First-principles data

Compound	Space group	System	Theory	Remark	Result
monoclinic AgCu2	C2/m	neutral vacancy on the Cu sublattice (V_{Cu}) (site 2 of 3), 36-atom cell, Ag-rich	PET-MAD-S 1.6 (machine-learned potential)	-	formation energy 0.9 eV
orthorhombic Ba3Zn2Ge2	Immm	-	PET-MAD-S 1.6 (machine-learned potential)	-	volume 31 Å³/atom
tetragonal ordered Zr0.5Ti0.5O2(110) surface	I41md	9.4 Å film	LDA	-	ionization potential 7.7 eV
InAgCu6Ni4Sn4	C2/m	-	r²SCAN	-	density 9.248 g/cm³; mean distance to the nearest neighbour 2.565 Å; lattice constant a 15.31 Å; lattice constant b 4.315 Å; lattice constant c 7.374 Å; β of the conventional cell 104.4 °
Ca2MgO3	Immm	(100) surface, 9.7 Å film	PBEsol	-	ionization potential 3.8 eV
cubic Nb6PdGa	Pm-3	In substitutional on Ga (In_{Ga}), 1 in 4	PBEsol	-	density of states within about 0.4 eV of the Fermi level 1.167 states/eV per atom
tetragonal MgSc4Al5(110) surface	P4/mmm	4.5 Å film	r²SCAN	-	density of states within about 0.2 eV of the Fermi level 0.811 states/eV per atom
TaSn2S4Se2	C2/m	neutral Ta-on-Sn antisite, 27-atom cell	r2SCAN+D3(BJ)	-	mean outward shift of the defect site's first shell of neighbours -0.114 Å; largest shift of a host atom 0.278 Å
rhombohedral RhBiS2	R-3m	neutral antisite Bi on the S sublattice (Bi_{S}), 28-atom cell, from the pure elements	N12	doubtful: it includes the strain energy of another functional's geometry	formation energy 2.0 eV
Fe	-	thin (0001)-oriented layer, about 8 Å thick, with Ag for the outermost Fe	HSE06	-	magnetic moment 1.4 μB/atom
orthorhombic Rb2TiF5(010) surface	Immm	12.6 Å film	r²SCAN	-	surface energy 0.5 J/m2
ZrTeSe4	P2/m	Hf substituting for Zr, 1 in 4	rev-vdW-DF2	-	onset of strong absorption (10 per μm) 1.248 eV; reflectance at 589 nm 50.47 %; refractive index at 589 nm 4.072; extinction coefficient at 589 nm 2.675; refractive index at 193 nm 1.223; extinction coefficient at 193 nm 1.655